Calculated properties

Formula	System	Functional	Remark	Adsorption energy for molecular (undissociated) adsorption, negative if favorable [eV]
a-SiO2 with a surface OH coverage of 4.1 per nm²	MoCl5 adsorbed on a full inhibitor layer of (dimethylamino)dimethyl(3,3,3-trifluoropropyl)silane (bound by SiMe2(C2H4CF3)(NMe2) + H* → SiC5H10F3* + C2H7N; 2.1 per nm²), less one molecule per cell,, 1.45 nm² supercell	optB88-vdW//r2SCAN+rVV10	not checked against measurements; one patch of a glass that a learned potential made; the slab has a lower form	-1.04